{"compound": "antipolar orthorhombic (Pbca) Hf0.5Zr0.5O2 with Sc on 12.5% of the cation sites and compensating vacancies on 3.12% of the O sites", "system": "stress-free, one quasi-random Hf14Zr14Sc4O62 cell", "method": "r²SCAN+rVV10", "CN_eff(Sc)": 6.4, "mean bond length at Sc sites [Å]": 2.138, "CN_eff(Hf)": 6.7, "mean bond length at Hf sites [Å]": 2.125, "CN_eff(Zr)": 6.6, "mean bond length at Zr sites [Å]": 2.139}
{"compound": "surface reaction CH2NH_ads → CHNH_ads + H_ads on HfN(100), Hf/N termination", "method": "r²SCAN+rVV10//rev-vdW-DF2", "remark": "not checked against measurements; the program warned about an electronic state", "ΔE_rxn (species adsorbed separately) [eV]": 0.15}
{"compound": "scandium and niobium co-doped HfO2, monoclinic P21/c polymorph, 12.5% and 12.5% of cation sites respectively", "system": "fully relaxed, single Hf24Sc4Nb4O64 SQS", "method": "r2SCAN", "average low-frequency dielectric constant at constant strain": 19.4, "smallest principal value of εr^S (static)": 15.7, "median principal value of the static relative permittivity tensor, constant strain": 20.2, "highest principal static k value at fixed strain": 22.3}
{"compound": "an isolated pair of neutral Na and Sn atoms", "system": "lowest electronic state found, the interaction energy over the bare nuclei's repulsion", "method": "scalar-relativistic r²SCAN", "remark": "not checked against measurements", "φ(r = 0.6 Å)": 0.0460, "φ(r = 0.7 Å)": 0.0329, "φ(r = 0.8 Å)": 0.0243, "φ(r = 0.9 Å)": 0.0176, "φ(r = 1 Å)": 0.0123, "φ(r = 1.1 Å)": 0.00861}